Within r2SCAN, monoclinic Na3AgTe4O14 (C2/m, #12) is found to have a mixing energy relative to Ag2Te2O7 and Na2Te2O7 in the Imma structure of -2.476 meV atom⁻¹.
Within HSE06, monoclinic NaAg3Te4O14 (C2/m, #12) (remark: doubtful: it includes the strain energy of another functional's geometry) is found to have a mixing energy relative to Ag2Te2O7 and Na2Te2O7 in the Imma structure of -5.238 meV atom⁻¹.